First-principles data

With r²SCAN + SOC, we obtain for hole carriers in VCuK2Se4 in Fddd (remark: The undoped crystal's own electrons and holes change the coefficient by 10 μV/K or more up to 10¹⁸ per cm³ at 900 K, and the second set's often at heavier doping and lower temperature too. Those values hang on the gap, and on giving electrons and holes the same relaxation time. r2SCAN usually makes a gap too narrow. HSE06 gives these bands a gap of 1.89 eV) a Seebeck coefficient at room temperature and a carrier concentration of 1e+18 cm⁻³ of 638 μV K⁻¹, a Seebeck coefficient at room temperature and a carrier concentration of 1e+19 cm⁻³ of 440 μV K⁻¹, a Seebeck coefficient at room temperature and a carrier concentration of 1e+20 cm⁻³ of 243 μV K⁻¹ and a Seebeck coefficient at room temperature and a carrier concentration of 1e+21 cm⁻³ of 81 μV K⁻¹.
Calculations on holes in KAl(CO3)(OH)2 in Cmcm with r²SCAN + SOC yield a Seebeck coefficient at room temperature and a carrier concentration of 1e+18 cm⁻³ of 683 μV K⁻¹, a Seebeck coefficient at room temperature and a carrier concentration of 1e+19 cm⁻³ of 485 μV K⁻¹, a Seebeck coefficient at room temperature and a carrier concentration of 1e+20 cm⁻³ of 290 μV K⁻¹ and a Seebeck coefficient at room temperature and a carrier concentration of 1e+21 cm⁻³ of 119 μV K⁻¹.